bare rutile TiO2(110), ordered monolayer of the carboxylic acid C12H24O2 (R-COOH → RCOO* + H*, R = undecyl, H* on a surface anion), 5.23 molecules per nm², 2 per cell | optB88-vdW on rev-vdW-DF2 geometries (remark: not checked against measurements; sensitive to the slab's thickness; not every molecule is bonded to the surface; protons moved, so the layer isn't quite the equation's product) | average reaction energy per adsorbate (uncoated surface and gas as reference, negative = favourable): -2.67 eV
bare Ag(111) surface, ordered monolayer of the phosphonic acid C10H6F17O3P (R-PO(OH)2 → RPO3* + H2, R = 1H,1H,2H,2H-perfluorodecyl), 2.32 molecules per square nanometre, with 1 in the computational cell | BEEF-vdW on rev-vdW-DF2 geometries (remark: not checked against measurements) | average reaction energy per adsorbate (uncoated surface and gas as reference, negative = favourable): -0.35 eV | work function of the bare surface: 4.63 eV
clean ZrN(100) surface, ordered monolayer of the carboxylic acid C9H18O2 (R-COOH → RCOO* + ½ H2, R = octyl), 4.77 molecules per square nanometre, with 1 in the computational cell | rev-vdW-DF2 (remark: not checked against measurements) | average reaction energy per adsorbate (uncoated surface and gas as reference, negative = favourable): -3.50 eV | area-normalised energy of reaction between the uncoated substrate and the vapour (negative when exothermic): -16.7 eV/nm² | work function of the bare surface: 2.73 eV
bare Al(111), ordered monolayer of the carboxylic acid C12H24O2 (R-COOH → RCOO* + ½ H2, R = undecyl), 4.15 molecules per nm², 2 per cell | optB88-vdW on rev-vdW-DF2 geometries (remark: not checked against measurements; a thicker slab binds a little more weakly) | average reaction energy per adsorbate (uncoated surface and gas as reference, negative = favourable): -3.12 eV
clean AlN(10-10) surface, ordered monolayer of the carboxylic acid C12H25NO2 (R-COOH → RCOO* + H*, R = 11-aminoundecyl, H* on a surface anion), 2.59 molecules per square nanometre, with 2 in the computational cell | rev-vdW-DF2 (remark: not checked against measurements) | average reaction energy per adsorbate (uncoated surface and gas as reference, negative = favourable): -5.38 eV | area-normalised energy of reaction between the uncoated substrate and the vapour (negative when exothermic): -13.9 eV/nm²
bare Pd(111) surface, ordered monolayer of the phosphonic acid C6H7O3P (R-PO(OH)2 → RPO3H* + ½ H2, R = phenyl), 3.81 molecules per square nanometre, with 2 in the computational cell | r²SCAN+rVV10 on rev-vdW-DF2 geometries (remark: not checked against measurements; r2SCAN+rVV10's magnetism here may be an artefact) | average reaction energy per adsorbate (uncoated surface and gas as reference, negative = favourable): -1.59 eV | work function of the bare surface: 5.35 eV
bare Ta(110) surface, ordered monolayer of the carboxylic acid C8H8O2 (R-COOH → RCOO* + ½ H2, R = benzyl), 5.21 molecules per square nanometre, with 2 in the computational cell | r²SCAN+rVV10 on rev-vdW-DF2 geometries (remark: not checked against measurements; a carboxylate has bent over, and binds through its carbon too) | average reaction energy per adsorbate (uncoated surface and gas as reference, negative = favourable): -3.62 eV
Si(111), with one OH on each top Si atom, ordered monolayer of the aminosilane C16H37NSi (O-H* + R-SiMe2(NMe2) → O-SiMe2R* + HNMe2, R = dodecyl), 2.61 molecules per nm², 1 per cell | optB88-vdW on rev-vdW-DF2 geometries (remark: not checked against measurements) | average reaction energy per adsorbate (uncoated surface and gas as reference, negative = favourable): -2.07 eV
clean TiN(100) surface, ordered monolayer of the sulfonic acid C10H5F17O3S (R-SO3H → RSO3* + ½ H2, R = 1H,1H,2H,2H-perfluorodecyl), 2.8 molecules per square nanometre, with 1 in the computational cell | rev-vdW-DF2 (remark: not checked against measurements) | average reaction energy per adsorbate (uncoated surface and gas as reference, negative = favourable): -3.37 eV | area-normalised energy of reaction between the uncoated substrate and the vapour (negative when exothermic): -9.4 eV/nm² | work function of the bare surface: 3.20 eV
bare monoclinic ZrO2(-111), ordered monolayer of the thiol C7H8S (R-SH → RS* + H*, R = benzyl, H* on a surface anion), 4.51 molecules per nm², 2 per cell | rev-vdW-DF2 (remark: not checked against measurements; protons moved, so the layer isn't quite the equation's product) | average reaction energy per adsorbate (uncoated surface and gas as reference, negative = favourable): -1.47 eV | area-normalised energy of reaction between the uncoated substrate and the vapour (negative when exothermic): -6.6 eV/nm²
bare Ti(0001) surface, ordered monolayer of the thiol C6H6S (R-SH → RS* + ½ H2, R = phenyl), 3.37 molecules per square nanometre, with 1 in the computational cell | rev-vdW-DF2 (remark: not checked against measurements; r2SCAN+rVV10's magnetism here may be an artefact; a ring has leant over, and binds through its carbons; without spin, though the layer may be magnetic) | average reaction energy per adsorbate (uncoated surface and gas as reference, negative = favourable): -3.68 eV | area-normalised energy of reaction between the uncoated substrate and the vapour (negative when exothermic): -12.4 eV/nm²
bare Ir(111) surface, ordered monolayer of the amine C10H6F17N (R-NH2 → RNH2*, R = 1H,1H,2H,2H-perfluorodecyl), 2.24 molecules per square nanometre, with 1 in the computational cell | rev-vdW-DF2 (remark: not checked against measurements; a thicker slab probably binds a little more strongly) | average reaction energy per adsorbate (uncoated surface and gas as reference, negative = favourable): -2.02 eV | area-normalised energy of reaction between the uncoated substrate and the vapour (negative when exothermic): -4.5 eV/nm²
bare RuAl(110), ordered monolayer of the alcohol C18H38O (R-OH → RO* + ½ H2, R = octadecyl), 3.99 molecules per nm², 1 per cell | optB88-vdW on rev-vdW-DF2 geometries (remark: not checked against measurements; r2SCAN+rVV10's magnetism here may be an artefact) | average reaction energy per adsorbate (uncoated surface and gas as reference, negative = favourable): -3.20 eV
bare CoSi2(111), ending in a Si-Co-Si trilayer, ordered monolayer of the phosphonic acid C12H27O3P (R-PO(OH)2 → RPO3H* + ½ H2, R = dodecyl), 3.28 molecules per square nanometre, with 2 in the computational cell | r²SCAN+rVV10 on rev-vdW-DF2 geometries (remark: not checked against measurements) | average reaction energy per adsorbate (uncoated surface and gas as reference, negative = favourable): -3.04 eV | work function of the bare surface: 5.34 eV
bare Au(111) surface, ordered monolayer of the sulfonic acid C8H18O3S (R-SO3H → RSO3* + ½ H2, R = octyl), 3.92 molecules per square nanometre, with 2 in the computational cell | r²SCAN+rVV10 on rev-vdW-DF2 geometries (remark: not checked against measurements; without the herringbone reconstruction) | average reaction energy per adsorbate (uncoated surface and gas as reference, negative = favourable): -0.84 eV | work function of the bare surface: 5.30 eV
pristine (010) surface of β-Ga2O3, ordered monolayer of the amine C8H19N (R-NH2 → RNH2*, R = octyl), 4.37 molecules per square nanometre, with 3 in the computational cell | r²SCAN+rVV10 on rev-vdW-DF2 geometries (remark: not checked against measurements; the uncoated surface has a lower, rebuilt form; includes a rearrangement of the surface) | average reaction energy per adsorbate (uncoated surface and gas as reference, negative = favourable): -2.30 eV
bare Ru(0001) surface, ordered monolayer of the thiol C6H5F9S (R-SH → RS* + ½ H2, R = 1H,1H,2H,2H-perfluorohexyl), 3.17 molecules per square nanometre, with 2 in the computational cell | r²SCAN+rVV10 on rev-vdW-DF2 geometries (remark: not checked against measurements) | average reaction energy per adsorbate (uncoated surface and gas as reference, negative = favourable): -2.90 eV | work function of the bare surface: 5.17 eV
bare GaN(10-10), ordered monolayer of the thiol C11H25NS (R-SH → RS* + H*, R = 11-aminoundecyl, H* on a surface anion), 3.04 molecules per nm², 1 per cell | r²SCAN+rVV10 on rev-vdW-DF2 geometries (remark: not checked against measurements) | average reaction energy per adsorbate (uncoated surface and gas as reference, negative = favourable): -3.87 eV
bare Ni(111) surface, ordered monolayer of the thiol C6HF5S (R-SH → RS* + ½ H2, R = pentafluorophenyl), 2.75 molecules per square nanometre, with 1 in the computational cell | BEEF-vdW on rev-vdW-DF2 geometries (remark: not checked against measurements; a lower structure may have been missed) | average reaction energy per adsorbate (uncoated surface and gas as reference, negative = favourable): -1.24 eV
bare tetragonal SrTiO3(001), TiO2-ended, ordered monolayer of the sulfonic acid C18H38O3S (R-SO3H → RSO3* + H*, R = octadecyl, H* on a surface anion), 4.95 molecules per square nanometre, with 3 in the computational cell | rev-vdW-DF2 (remark: not checked against measurements) | average reaction energy per adsorbate (uncoated surface and gas as reference, negative = favourable): -3.52 eV | area-normalised energy of reaction between the uncoated substrate and the vapour (negative when exothermic): -17.4 eV/nm²
clean RuO2(110) surface, ordered monolayer of the sulfonic acid C12H26O3S (R-SO3H → RSO3* + H*, R = dodecyl, H* on a surface anion), 2.55 molecules per square nanometre, with 1 in the computational cell | BEEF-vdW on rev-vdW-DF2 geometries (remark: not checked against measurements; r2SCAN+rVV10's magnetism here may be an artefact; without spin, though the layer may be magnetic) | average reaction energy per adsorbate (uncoated surface and gas as reference, negative = favourable): -3.29 eV
uncoated hexagonal La2O3 (0001), ordered monolayer of the phosphonic acid C10H6F17O3P (R-PO(OH)2 → RPO3H* + H*, R = 1H,1H,2H,2H-perfluorodecyl, H* on a surface anion), 2.49 molecules per square nanometre, with 1 in the computational cell | BEEF-vdW on rev-vdW-DF2 geometries (remark: not checked against measurements; protons moved, so the layer isn't quite the equation's product; includes a rearrangement of the surface) | average reaction energy per adsorbate (uncoated surface and gas as reference, negative = favourable): -3.99 eV
clean NiAl(110) surface, ordered monolayer of the phosphonic acid C11H26NO3P (R-PO(OH)2 → RPO3H* + ½ H2, R = 11-aminoundecyl), 4.33 molecules per square nanometre, with 1 in the computational cell | BEEF-vdW on rev-vdW-DF2 geometries (remark: not checked against measurements) | average reaction energy per adsorbate (uncoated surface and gas as reference, negative = favourable): -2.89 eV | work function of the bare surface: 4.93 eV
bare Co(0001) surface, ordered monolayer of the carboxylic acid C13H23F3O2 (R-COOH → RCOO* + ½ H2, R = 12,12,12-trifluorododecyl), 3.17 molecules per square nanometre, with 1 in the computational cell | rev-vdW-DF2 (remark: not checked against measurements) | average reaction energy per adsorbate (uncoated surface and gas as reference, negative = favourable): -1.94 eV | area-normalised energy of reaction between the uncoated substrate and the vapour (negative when exothermic): -6.1 eV/nm² | work function of the bare surface: 5.23 eV
bare rutile SnO2(110), ordered monolayer of the phosphonic acid C11H25O3P (R-PO(OH)2 → RPO3H* + H*, R = undecyl, H* on a surface anion), 4.66 molecules per square nanometre, with 2 in the computational cell | BEEF-vdW on rev-vdW-DF2 geometries (remark: not checked against measurements; sensitive to the slab's thickness; not every molecule is bonded to the surface; a proton has passed between the heads, so the equation gives their average form) | average reaction energy per adsorbate (uncoated surface and gas as reference, negative = favourable): -2.70 eV
hydroxyl-covered (0001) plane of α-phase Al2O3 with 15.3 × 10¹⁴ bridging OH groups per cm², ordered monolayer of the silanetriol C11H24O3Si (O-H* + R-Si(OH)3 → O-Si(OH)2R* + H2O, R = undec-10-enyl), 5.11 molecules per square nanometre, with 1 in the computational cell | optB88-vdW on rev-vdW-DF2 geometries (remark: not checked against measurements; the silanes aren't cross-linked) | average reaction energy per adsorbate (uncoated surface and gas as reference, negative = favourable): -1.22 eV
bare Re(0001) surface, ordered monolayer of the amine C6H7N (R-NH2 → RNH2*, R = phenyl), 4.36 molecules per square nanometre, with 2 in the computational cell | optB88-vdW on rev-vdW-DF2 geometries (remark: not checked against measurements; not every molecule is bonded to the surface) | average reaction energy per adsorbate (uncoated surface and gas as reference, negative = favourable): -1.25 eV
bare Mo(110) surface, ordered monolayer of the thiol C11H25NS (R-SH → RS* + ½ H2, R = 11-aminoundecyl), 4.09 molecules per square nanometre, with 2 in the computational cell | optB88-vdW on rev-vdW-DF2 geometries (remark: not checked against measurements) | average reaction energy per adsorbate (uncoated surface and gas as reference, negative = favourable): -3.76 eV
bare rutile GeO2(110), ordered monolayer of the alcohol C18H38O (R-OH → RO* + H*, R = octadecyl, H* on a surface anion), 3.74 molecules per square nanometre, with 2 in the computational cell | r²SCAN+rVV10 on rev-vdW-DF2 geometries (remark: not checked against measurements; sensitive to the slab's thickness; protons moved, so the layer isn't quite the equation's product) | average reaction energy per adsorbate (uncoated surface and gas as reference, negative = favourable): -3.12 eV
bare Pt(111), ordered monolayer of the amine C6H7N (R-NH2 → RNH2*, R = phenyl), 4.28 molecules per nm², 2 per cell | BEEF-vdW on rev-vdW-DF2 geometries (remark: not checked against measurements; not every molecule is bonded to the surface) | average reaction energy per adsorbate (uncoated surface and gas as reference, negative = favourable): -0.71 eV
clean TiC(100) surface, ordered monolayer of the carboxylic acid C9H18O2 (R-COOH → RCOO* + ½ H2, R = octyl), 3.57 molecules per square nanometre, with 1 in the computational cell | r²SCAN+rVV10 on rev-vdW-DF2 geometries (remark: not checked against measurements) | average reaction energy per adsorbate (uncoated surface and gas as reference, negative = favourable): -1.68 eV | work function of the bare surface: 4.57 eV
bare WC(0001), ending in W, ordered monolayer of the carboxylic acid C5H10O2 (R-COOH → RCOO* + ½ H2, R = butyl), 3.9 molecules per nm², 2 per cell | r²SCAN+rVV10 on rev-vdW-DF2 geometries (remark: not checked against measurements; a carboxylate has bent over, and binds through its carbon too) | average reaction energy per adsorbate (uncoated surface and gas as reference, negative = favourable): -2.31 eV